Formula & Space group & Case & Method & Density of states within about 0.4 eV of the Fermi energy [states/eV per atom] \\
\hline
Ba$_{3}$Zn$_{3}$Ga & P-1 & potassium incorporated on the barium sublattice (7-fold site), 1 out of 12 & optB88-vdW & 0.807 \\